Computed values

α-In$_2$Se$_3$-type AlInSe$_2$Te monolayer, atomic planes Se/Al/Te/In/Se from bottom to top, polar structure (tetrahedral metal below), homogeneous reversal with the lattice fixed, starting from tetrahedral metal below and octahedral above, s is the all-atom path length by r2SCAN+rVV10 (remark: not checked against measurements) => electrostatic potential jump across the slab at s = 2.68 Å, top minus bottom vacuum 0.01 V, electrostatic potential jump across the slab at s = 3.1 Å, top minus bottom vacuum 0.53 V, electrostatic potential jump across the slab at s = 3.51 Å, top minus bottom vacuum 0.84 V, electrostatic potential jump across the slab at s = 3.89 Å, top minus bottom vacuum 1.06 V, electrostatic potential jump across the slab at s = 4.28 Å, top minus bottom vacuum 1.20 V, electrostatic potential jump across the slab at s = 4.66 Å, top minus bottom vacuum 1.27 V
gaseous AgS, name: silver monosulfide by binary-encounter-Bethe (BEB) theory on G0W0 levels//ωB97X-D3(BJ) (remark: not checked against measurements) => total cross section for ionization by electron impact at 70 eV 10.2 Å², total cross section for ionization by electron impact at 100 eV 9.75 Å², total cross section for ionization by electron impact at 200 eV 7.76 Å², total cross section for ionization by electron impact at 500 eV 4.64 Å², total cross section for ionization by electron impact at 1000 eV 2.84 Å²
oxidation of the Si–Ge bond in the SiGe cluster model SiH(GeH$_3$)(OH)-GeH$_3$ by ClO⁻ in water, concerted oxidation with 3 additional explicit waters, etchant concentration 1 mol L⁻¹ by r2SCAN-D4/SMD//B3LYP-D4 (remark: this method missed its lab check; only the oxidant's O transfer was searched, and its Cl transfer may be much faster; ωB97M-V's barriers for Ge and SiGe are far above those from measured etch rates) => Gibbs free energy barrier at 25 °C (largest rise from the reactants or any preceding minimum) 38.7 kJ/mol, base-10 logarithm of the per-bond Eyring rate in s⁻¹ at 25 °C and an etchant concentration of 1 mol L⁻¹ 6.0
BCl$_3$/GaN(0001), H on 3/4 of the outermost Ga atoms, undissociated, 0.95 molecules/nm² by rev-vdW-DF2//r2SCAN+rVV10 (remark: not checked against measurements; the slab has an unscreened polarization field; a bond of the surface opens) => adsorption energy (negative if bound) -1.56 eV
amorphous In-Ga-Zn oxide (In:Ga:Zn = 1:3:6), O atom (bonded to 1 In and 2 Ga; 3.26 Å from the defect) at an O vacancy with one H 2.9 Å away (charge -1; as H on metal; the missing O was bonded to 1 Ga and 3 Zn; the metals nearest to the vacant site are Zn at 1.7 Å, Ga at 1.7 Å, Zn at 1.7 Å, Zn at 2.6 Å and Zn at 2.9 Å) by LAK on r2SCAN geometries (remark: such values missed their lab check; a learned potential made the glass; metals trap two of the electrons, and in HSE06 such forms are almost never as stable as charge +1) => ¹⁷O NMR quadrupolar coupling parameter C_Q 4.67 MHz
SiO$_2$(101) (α-cristobalite, 4.9 single silanols/nm²), reaction O-Si(NCO)3* + H2O → O-Si(NCO)2(OH)* + HNCO (co-reactant's ligand exchange; following O-H* + Si(NCO)4 → O-Si(NCO)3* + HNCO; the grafted Si is bonded to one O of the surface), cell area 1.63 nm² by transition-state theory on HSE06-D3(BJ)//r2SCAN+rVV10 (remark: r2SCAN+rVV10 missed its lab check on barriers) => common logarithm of the reaction rate in s⁻¹ per open site under 1 Torr of reactant gas at 100 °C -4.0, common logarithm of the reaction rate in s⁻¹ per open site under 1 Torr of reactant gas at 200 °C -3.1, common logarithm of the reaction rate in s⁻¹ per open site under 1 Torr of reactant gas at 300 °C -2.5, common logarithm of the reaction rate in s⁻¹ per open site under 1 Torr of reactant gas at 400 °C -2.1, log10 k for the surface reaction of the adsorbed reactant (k in s⁻¹, 100 °C) -2.1, log10 k for the surface reaction of the adsorbed reactant (k in s⁻¹, 200 °C) 0.7
V_Al near the interfaces of Si$_3$N$_4$ on polar-terminated Al$_{0.25}$Ga$_{0.75}$N, 1.4 Å deep in Al$_{0.25}$Ga$_{0.75}$N from interface 2, the N-polar (000$\bar{1}$) face of Al$_{0.25}$Ga$_{0.75}$N in contact with Si$_3$N$_4$, 4-fold N coordinated by HSE06 (remark: one site in one model; includes a wider rearrangement of the stack; not converged with the cell's size; this method missed its lab check) => ε$_{vert}$(-2→-3) − E$_{VBM}$(Al$_{0.25}$Ga$_{0.75}$N) 3.00 eV, reorganization energy in the final charge state, q = -2 → -3 0.68 eV, ε$_{vert}$(-3→-2) − E$_{VBM}$(Al$_{0.25}$Ga$_{0.75}$N) 1.75 eV, reorganization energy in the final charge state, q = -3 → -2 0.57 eV, configuration coordinate displacement ΔQ for the -2/-3 transition 1.7 amu^½ Å
NH$_3$-assisted oxidation by H$_2$O$_2$ in water of the Ge-Si bond in a Ge(SiH$_3$)$_3$-SiH$_3$ cluster representing SiGe, 3 additional explicit water molecules, 1 M preassociated etchant, stepwise oxidation by ωB97M-V/SMD//B3LYP-D4 (remark: this method missed its lab check; ωB97M-V's barriers for Ge and SiGe are far above those from measured etch rates) => gas-phase electronic contribution to the activation free energy at 25 °C 57.0 kJ/mol, contribution of implicit solvation to the free energy of activation at 25 °C -54.3 kJ/mol, zero-point correction to the Gibbs free energy barrier at 25 °C 7.1 kJ/mol, finite-temperature enthalpy correction to the Gibbs free energy barrier (without ZPVE) at 25 °C 0.5 kJ/mol, entropy correction (-TΔS) to the Gibbs activation energy at 25 °C 53.5 kJ/mol